DFT (PBEsol) predicts that Ga3PO7 (space group R3m) (remark: doubtful) has a phonon thermal conductivity perpendicular to the c-axis at room temperature of 6.686 W/(m·K) and a mean phonon thermal conductivity κph at room temperature, excluding phonon-isotope scattering of 6.647 W/(m·K). GW (G₀W₀@HSE06) gives AlInN4Sc2 (space group Cm) a calculated Eg (direct) of 2.949 eV. LAK gives LiTe2V (space group P63/mmc) a mean atomic volume of 22.6 Å³ per atom. r2SCAN meta-GGA gives Al3InN3P (space group Pm) (-2.25% biaxial strain in the (001) plane) a mean atomic volume of 13.3 Å³ per atom. DFT (PBEsol) predicts that Au (space group Fm-3m) (+0.75% uniaxial strain along [111]) has a phonon-limited basal-plane resistivity at room temperature of 2.385 uOhm cm, a 300 K lattice-scattering resistivity along c of 2.465 uOhm cm, an EPC constant λ of 0.168 and an electron mean free path at room temperature of 36.15 nm. In experiments on unstrained Au (Fm-3m), the resistivity is 2.35 μΩ cm (DC) and the electron–phonon coupling constant is 0.13 (femtosecond pump-probe reflectivity). In experiments on unstrained Au (fcc, Fm-3m), the resistivity is 2.35 μΩ cm (293 K). vdW-DF3-opt1 gives AlBCu2Se4 (space group I-4) (-3% uniaxial strain along [001]) a mean atomic volume of 18.9 Å³ per atom. HSE06 hybrid DFT gives tetragonal zircon BiO4V (+2.25% biaxial strain in the (001) plane) a lattice constant a of 7.475 Å, a lattice parameter c of 6.328 Å, a ρ of 6.084 g/cm³, an average nearest-neighbour interatomic distance of 1.832 Å, a shortest center-to-vertex distance in the V coordination polyhedron of 1.705 Å and a maximum first-shell bond length around vanadium of 1.705 Å. Experimentally, unstrained BiO4V (dreyerite, I41/amd) has a density of 6.25 g/cm³ (X-ray). Experimentally, unstrained BiO4V (dreyerite, zircon type, I41/amd) has a = 7.303 Å (single crystal, X-ray diffraction). DFT (PBEsol) predicts that GeSi (space group R3) has a near-Fermi-level density of states (DOS, window half-width ≈ 0.2 eV) of 0.201 states/eV per atom.